Calculated properties

HSE06 hybrid DFT run on FeO4Ta (Cmm2) finished: computed band gap = 3.38 eV
HSE06 hybrid DFT run on CaHfO7Si2 (C2) finished: computed band gap = 6.95 eV
HSE06 hybrid DFT run on C6H4BrCu2N5 (Cc) finished: computed band gap = 2.41 eV
HSE06 hybrid DFT run on O8P2SnSr (P-3) finished: computed band gap = 5.87 eV; vs observed: O8P2SnSr (phase not stated): optical gap = 3.76 eV (UV absorption edge, UV-Vis absorption)